Calculated properties

Q: What does HSE06 hybrid DFT give for KMg3SbTe2 (P63/mmc)?
A: The calculated E_g^dir is 1.88 eV.